DFT results

[PBEsol] CoRu3 [Pmm2], same cell size and shape as Ru3Ir: average nearest-neighbor distance = 2.632 Å, mean distance between the cobalt site and the 12 closest atoms = 2.664 Å
[PBE] Si5Sn [Cmc2_1], same cell size and shape as GeSi5: average nearest-neighbor distance = 2.341 Å, mean distance between the tin site and the 4 closest atoms = 2.533 Å